First-principles data

Q: What does MS-PBEl give for Al substituting for Fe (site 1 of 4) in trigonal Fe2Co3 (P3m1) (6.25% Al-doped) (remark: doubtful: differences from other cells or methods may come from unequal k-meshes, smearings or other settings)?
A: The net magnetic moment of the simulation cell (spin only) is 75.65 μB.

Task: estimate the r²SCAN result for W substituting for Ge (site 2 of 3) in triclinic CaGe2O5 (on 1 of 12 sublattice sites).
Answer: net magnetic moment of the simulation cell (spin only) 2 μB

Q: What does PBEsol give for V substituting for Si in Bi4Si3O12 (I-43d) (1 in 6)?
A: The net magnetic moment of the simulation cell (spin only) is 1 μB and the largest local magnetic moment (spin contribution) is 0.688 μB.

Q: What does LDA give for a neutral Si monovacancy in cristobalite SiO2 (P4_12_12) (calculated in a cell of 24 atoms)?
A: The net magnetic moment of the simulation cell (spin only) is 4 μB and the largest local magnetic moment (spin contribution) is 0.730 μB.

Q: What does SCAN give for Pb substituting for Li (next to 6 Cl) in cubic Li4Cl3Br (Pm-3m) (on 1 of 32 sublattice sites)?
A: The net magnetic moment of the simulation cell (spin only) is 1 μB and the largest local magnetic moment (spin contribution) is 0.232 μB.

Q: What does HSE06 give for a neutral Sc-on-vanadium antisite defect in orthorhombic ScZnVO4 (Imma) (calculated in a cell of 28 atoms)?
A: The net magnetic moment of the simulation cell (spin only) is 6 μB and the largest local magnetic moment (spin contribution) is 1.641 μB.

Task: estimate the r2SCAN+SOC result for Fe substituting for Ir in ullmannite-type IrSbSe (on 1 of 8 sublattice sites).
Answer: net magnetic moment of the simulation cell (spin only) 1.012 μB, largest local magnetic moment (spin contribution) 1.545 μB and highest atom-resolved orbital moment mL in absolute value 0.047 μB

Task: estimate the r2SCAN+rVV10 result for Si substituting for Sb in Na2BiSbTe4 (P2/m) (1 in 4).
Answer: net magnetic moment of the simulation cell (spin only) 1 μB and largest local magnetic moment (spin contribution) 0.202 μB

Q: What does PBEsol give for Ag substituting for Ga in zinc-blende GaSb (F-43m) (12.5% Ag) (remark: doubtful)?
A: The net magnetic moment of the simulation cell (spin only) is 0.272 μB and the largest local magnetic moment (spin contribution) is 0.026 μB.

Q: What does r2SCAN+D3(BJ) give for a neutral Te monovacancy (4-fold site) in triclinic Cu2ZrSTe2 (P-1) (calculated in a cell of 24 atoms)?
A: The net magnetic moment of the simulation cell (spin only) is 2 μB and the largest local magnetic moment (spin contribution) is 0.591 μB.

Task: estimate the r²SCAN result for Cu substituting for Pd (site 3 of 7) in orthorhombic Fe3Pd13 (Amm2) (on 1 of 26 sublattice sites) (remark: doubtful).
Answer: net magnetic moment of the simulation cell (spin only) 27.86 μB

Task: estimate the PBEsol result for a neutral Cl monovacancy in a sheet of CdCl2 (calculated in a cell of 36 atoms).
Answer: net magnetic moment of the simulation cell (spin only) 1 μB and largest local magnetic moment (spin contribution) 0.053 μB

Task: estimate the PBEsol result for a neutral N monovacancy in trigonal KAg3CdC6N6 (P312) (calculated in a cell of 34 atoms).
Answer: net magnetic moment of the simulation cell (spin only) 1 μB and largest local magnetic moment (spin contribution) 0.570 μB

Task: estimate the PBEsol result for N substituting for O in rhombohedral CdCoC2O6 (R-3) (on 1 of 24 sublattice sites).
Answer: net magnetic moment of the simulation cell (spin only) 13 μB and largest local magnetic moment (spin contribution) 2.616 μB

Q: What does PBEsol give for Ni substituting for Cu in hexagonal AuCuGa2O4 (P-6m2) (on 1 of 4 sublattice sites)?
A: The net magnetic moment of the simulation cell (spin only) is 1 μB and the largest local magnetic moment (spin contribution) is 0.628 μB.

Q: What does PBEsol give for Ir substituting for Sn in alpha-SnS (Pnma) (on 1 of 16 sublattice sites) (remark: doubtful: the moment doesn't fit the electron count, so bands are partly filled on this k-mesh)?
A: The net magnetic moment of the simulation cell (spin only) is 0.525 μB and the largest local magnetic moment (spin contribution) is 0.131 μB.

Q: What does PBEsol+SOC give for In substituting for Ca (site 1 of 2) in rhombohedral NaCa2AgBr6 (R3) (on 1 of 6 sublattice sites)?
A: The net magnetic moment of the simulation cell (spin only) is 0.999 μB, the largest local magnetic moment (spin contribution) is 0.334 μB and the highest atom-resolved orbital moment mL in absolute value is 0.005 μB.

Task: estimate the rVV10 result for a neutral H interstitial in CuP2O4H4 (P21/c) (44-atom cell).
Answer: net magnetic moment of the simulation cell (spin only) 3 μB and largest local magnetic moment (spin contribution) 0.624 μB

Task: estimate the SCAN+rVV10 result for Nb substituting for Ge in GeS2 (I-42d) (1 in 10).
Answer: net magnetic moment of the simulation cell (spin only) 1 μB and largest local magnetic moment (spin contribution) 0.622 μB

Q: What does r²SCAN give for Sc substituting for Zn (site 2 of 3) in 6H-ZnS (P6_3mc) (on 1 of 18 sublattice sites) (remark: doubtful: the moment doesn't fit the electron count, so bands are partly filled on this k-mesh)?
A: The net magnetic moment of the simulation cell (spin only) is 0.875 μB and the largest local magnetic moment (spin contribution) is 0.554 μB.

Task: estimate the r2SCAN+rVV10 result for V substituting for Ni in NiTa2O6 (P42/mnm) (1 in 4).
Answer: net magnetic moment of the simulation cell (spin only) 8.922 μB and largest local magnetic moment (spin contribution) 2.153 μB

Q: What does LDA give for Al substituting for N in cubic CuBC4N4 (P-43m) (on 1 of 16 sublattice sites)?
A: The net magnetic moment of the simulation cell (spin only) is 2 μB and the largest local magnetic moment (spin contribution) is 0.744 μB.

Q: What does HSE06 give for Lu substituting for Y (6-fold site) in rhombohedral Y7RuI12 (R-3) (on 1 of 14 sublattice sites)?
A: The net magnetic moment of the simulation cell (spin only) is 2 μB and the largest local magnetic moment (spin contribution) is 0.095 μB.

Task: estimate the r2SCAN+D3(BJ) result for As substituting for O (site 6 of 7) in monoclinic Zn2SeMoO7 (P2_1) (on 1 of 28 sublattice sites).
Answer: net magnetic moment of the simulation cell (spin only) 1 μB and largest local magnetic moment (spin contribution) 0.409 μB

Task: estimate the r2SCAN-L result for a neutral Ge vacancy in Lu2Ge2O7 (C2/m) (33-atom cell).
Answer: net magnetic moment of the simulation cell (spin only) 4 μB and largest local magnetic moment (spin contribution) 0.754 μB

Task: estimate the r2SCAN+rVV10 result for a neutral Br monovacancy (site 1 of 2) in orthorhombic Rb4AuBr3 (Cmmm) (calculated in a cell of 32 atoms).
Answer: net magnetic moment of the simulation cell (spin only) 1 μB and largest local magnetic moment (spin contribution) 0.024 μB

Q: What does r2SCAN+D4 give for Br substituting for Se (site 2 of 4) in trigonal In3Ga5Se4S4 (P3m1) (on 1 of 12 sublattice sites)?
A: The net magnetic moment of the simulation cell (spin only) is 1 μB and the largest local magnetic moment (spin contribution) is 0.154 μB.

Task: estimate the r²SCAN result for Ta substituting for Sn in stannite-type Ag2ZnSnS4 (on 1 of 4 sublattice sites) (remark: doubtful: the moment doesn't fit the electron count, so bands are partly filled on this k-mesh).
Answer: net magnetic moment of the simulation cell (spin only) 0.779 μB and largest local magnetic moment (spin contribution) 0.497 μB

Q: What does SCAN+rVV10 give for a neutral N monovacancy (site 8 of 8) in monoclinic ZnN6 (C2) (calculated in a cell of 42 atoms)?
A: The net magnetic moment of the simulation cell (spin only) is 0.999 μB and the largest local magnetic moment (spin contribution) is 0.294 μB.

Q: What does LMBJ give for a neutral Cs monovacancy in monoclinic CsAuZnSe2 (C2/m) (calculated in a cell of 30 atoms) (remark: doubtful)?
A: The net magnetic moment of the simulation cell (spin only) is 0.333 μB and the largest local magnetic moment (spin contribution) is 0.040 μB.

Task: estimate the PBEsol result for Cr substituting for Ta in double perovskite Sr2AlTaO6 (on 1 of 4 sublattice sites).
Answer: net magnetic moment of the simulation cell (spin only) 1 μB and largest local magnetic moment (spin contribution) 0.882 μB

Task: estimate the DD-RSH-CAM result for Sb substituting for Te in tetragonal Ba2OTe (P4/nmm) (25% Sb-doped).
Answer: net magnetic moment of the simulation cell (spin only) 1 μB